DFT results

perovskite-type SrTiO3 in which hafnium replaces 1 of the titanium atoms in 4 formula units, (111) film biaxially strained by 0%, P1 structure, pseudo-cubic cell with a ≤ b ≤ c
functional: r2SCAN+rVV10
remark: not checked against measurements; for one orientation of the dopants; the cell is polar, so this may be a frozen ferroelectric's response; omits the quantum motion that keeps real SrTiO3 non-polar; includes local shifts around the defects
polarization estimated from nominal ionic charges: 10.7 μC cm⁻²

TiO2:Si (rutile, 1 Si_Ti in 8 f.u.), (110) film coherently strained to SnO2, space group P1, ideal rutile axes with a ≤ b
functional: GGA-PBEsol
remark: not checked against measurements; for one orientation of the dopants; the cell is polar, so this may be a frozen ferroelectric's response; undoped rutile TiO2 comes out much too soft; includes local shifts around the defects
polarization estimated from nominal ionic charges: 14.0 μC cm⁻²

perovskite SrTiO3, (110) film at -0.5% biaxial strain, space group C2/m, pseudocubic axes a ≤ b
functional: LDA
remark: not checked against measurements; functionals disagree on whether it's polar; omits the quantum motion that keeps real SrTiO3 non-polar
polarization estimated from nominal ionic charges: 0.0 μC cm⁻²

rutile-phase TiO2 containing 2 Al in place of Ti and 1 vacant O site per 16 formula units, min-energy config. found, (110) film, 50% of full strain to RuO2 lattice, SG Cm, ideal rutile axes, a ≤ b
functional: GGA-PBEsol
remark: not checked against measurements; the rutile cell can't hold a distortion that may lower it; for one orientation of the dopants; the cell is polar, so this may be a frozen ferroelectric's response; undoped rutile TiO2 comes out much too soft; includes local shifts around the defects
polarization estimated from nominal ionic charges: 16.7 μC cm⁻²